LaIr3Ge2 (space group P6/mmm) | PBEsol | volume per atom 17 Å^3/atom
Ge3Si3N8 (space group P-6), -0.8% biaxial strain in the (0001) plane | PBEsol | strain energy 2.224 meV/atom | average in-plane stress (tensile positive) -3.762 GPa